TiSn2S2Se4 (Cm), I atom occupying a Se lattice site (site 1 of 4), 1 in 12 / r2SCAN-L (remark: doubtful: it includes the strain energy of another functional's geometry) / substitution energy E_sub -0.23 eV
Ca5Ge3 (I4/mcm), As substituting for Ge (9-fold site), 1 in 12 / DFT-LDA (remark: doubtful: it includes the strain energy of another functional's geometry) / substitution energy E_sub -1.20 eV
Nb6Zn7 (R-3m), Ta substituting for Nb (15-fold site), 1 in 24 / PET-MAD-S 1.6 (machine-learned potential) / substitution energy E_sub 0.03 eV
Fe3Al (Fm-3m), Mn substituting for Al, 1 in 8 / DFT (r2SCAN) / substitution energy E_sub 0.62 eV
Ba2ZrFeO6 (Fm-3m), Rb atom occupying a Ba lattice site, 1 in 6 / DFT (PBEsol) / substitution energy E_sub 3.63 eV
Sc4Sb2AsTe (P2/m), Ti atom occupying a Sc lattice site (next to 2 As, 3 Sb and 1 Te), 1 in 16 / PET-OMat-S (machine-learned potential) / substitution energy E_sub 1.44 eV
Ag4CdGe2S7 (Cc), Bi atom occupying a Ge lattice site (site 1 of 2), 1 in 4 / hybrid DFT (HSE06) (remark: doubtful: it includes the strain energy of another functional's geometry) / substitution energy E_sub 1.86 eV
RhCu2Al3 (P4/mmm), Pb atom occupying an Al lattice site (next to 6 Al, 4 Cu and 4 Rh), 1 in 12 / r2SCAN-L (remark: doubtful: it includes the strain energy of another functional's geometry) / substitution energy E_sub 2.93 eV
Zr6NO (R-3), As atom occupying a N lattice site, 1 in 4 / mBEEF (remark: doubtful: it includes the strain energy of another functional's geometry) / substitution energy E_sub 2.86 eV
Mg3Nb6O11 (P-3m1), Lu atom occupying a Mg lattice site (6-fold site), 1 in 6 / DFT (PBEsol) / substitution energy E_sub -0.56 eV
V4ZnGeC2 (P-6m2), S atom occupying a C lattice site, 1 in 8 / DFT (PBEsol) / substitution energy E_sub 1.02 eV
Heusler MnCo2Ge, Al atom occupying a Ge lattice site, 1 in 8 / DFT (r2SCAN) / substitution energy E_sub -0.49 eV
Sc4Rh2CoZn (R-3m), Ir atom occupying a Rh lattice site, 1 in 8 / DFT (r2SCAN) / substitution energy E_sub -0.32 eV
Ca2Au4AgAl3 (C222), Hg atom occupying an Al lattice site (5-fold site), 1 in 9 / OFR2 (remark: doubtful: it includes the strain energy of another functional's geometry) / substitution energy E_sub 0.82 eV
wurtzite-stannite copper zinc silicon selenide, Cr atom occupying a Si lattice site, 1 in 4 / vdW-DF2 (remark: doubtful: it includes the strain energy of another functional's geometry) / substitution energy E_sub -0.33 eV
VMo2TaS8 (Pmm2), W atom occupying a Mo lattice site (site 2 of 2), 1 in 4 / OFR2 (remark: doubtful: it includes the strain energy of another functional's geometry) / substitution energy E_sub 0.22 eV